First-principles data

- As_Ga near the HfO2/GaAs(110) interface, 4.9 Å into the GaAs from interface 2, the lower (110) face of GaAs against HfO2, at a site bonded to 4 As: hybrid DFT (HSE06) (remark: one site in one model; one charge is only metastable; this method missed its lab check) transition level above valence band of GaAs (0/-1) 1.57 eV, transition level below conduction band of GaAs (0/-1) -0.32 eV, transition level above valence band of amorphous HfO2 (0/-1) 4.74 eV, transition level below conduction band of amorphous HfO2 (0/-1) 0.82 eV